DFT results

[DFT (r2SCAN)] Au (Fm-3m), Ni at a substitutional site (Ni_Au) (remark: not checked against measurements): dissolution energy of Ni, referenced to bulk Ni = 0.46 eV